| compound | space group | case | method | remark | result |
|---|---|---|---|---|---|
| hydroxylated monoclinic HfO2(-111), with 2.3 terminal OH and 2.3 bridging OH per nm² | - | C atom (in C3H8HfN; bonded to 3 H and N) of the adsorbed product of the step O-H* + (O)2Hf(NEtMe)2* → (O)3Hf(NEtMe)* + HNEtMe (earlier: Hf(NEtMe)4 binds at O-H and loses NEtMe as HNEtMe, then the grafted group loses NEtMe as HNEtMe to another O-H), coverage 0.76 per nm² | HSE06 ΔSCF on r2SCAN+rVV10 geometries | its lab check passed, but had no case like this; the product may have lower forms | C 1s binding energy (referenced to the vacuum level of the adsorbate-free surface, calibrated to one measured line) 290.83 eV |
| amorphous SiO2 bearing 4.1 silicon-bound CH3 groups per square nanometer | - | C atom (in C2H4O2; bonded to 2 O and C, and to C of the surface) of reacted acetic acid (turned into C3H7O2 (with CH3 from the slab, on Si)), adsorbate coverage of 0.69 per nm² | PBEsol ΔSCF on r2SCAN+rVV10 geometries | its lab check passed, but had no case like this; one small patch, and a learned potential made the glass; other products may be lower | C 1s binding energy (referenced to the vacuum level of the adsorbate-free surface, calibrated to one measured line) 292.79 eV |
| a-InGaZnO4 (low density, 5.53 g/cc) | - | O atom (bonded to 1 In and 2 Ga; 2.69 Å from the defect) at an O vacancy holding two H (charge 0; as two H on metals; the missing O was bonded to 2 In, 1 Ga and 1 Zn; nearest metals Ga at 1.7 Å, Zn at 2.1 Å, In at 2.5 Å, In at 2.8 Å and Ga at 2.9 Å) | r2SCAN | such values missed their lab check; a learned potential made the glass | ¹⁷O C_Q 6.18 MHz; η (EFG) 0.51 |
| amorphous Al2O3 with 7.2 OH per nm² | - | reaction C6H4N3* + H2 → benzotriazole + H* at a full inhibitor layer of benzotriazole (bound by benzotriazole + OH* → C6H4N3* + H2O; 3.6 per nm²), 1.11 nm² cell | ωB97M-V//r2SCAN+rVV10 | r2SCAN+rVV10 missed its lab check on layers' densities and losses; one patch of a glass that a learned potential made; other bonds change too; the slab has a lower form | apparent activation energy relative to the separated reactants 1.46 eV; reaction energy to the adsorbed products, relative to the separated reactants 0.26 eV; net reaction energy with reactants and products at infinite separation 1.89 eV; energy cost of desorbing the volatile by-product 1.63 eV |
| elementary step *RuO(Me-amd) → *Ru(Me-amd) + *O over Ru(10-15) | - | Me-amd: N,N'-dimethylacetamidinate | r2SCAN+rVV10//rev-vdW-DF2 | the same calculation in rev-vdW-DF2 missed its lab check | activation energy from the adsorbed reactant 0.56 eV |
| TiSi2 | Fddd | P randomly substituted for Si, defect-to-lattice-site ratio 6.2:100, corresponding to 9% of the silicon positions | PBEsol | - | density ρ 4.22 g cm⁻³; volume change relative to the perfect crystal with the same number of lattice sites (uncertainty at least 0.5 percentage points) -0.6 % |